[r2SCAN] platinum iron oxide (PtFeO2), (11-20) slab, ≈8-Å-thick layer with the outermost Fe substituted by Cr, indices in the ordered crystal's lattice basis (remark: doubtful): work function = 4.2 eV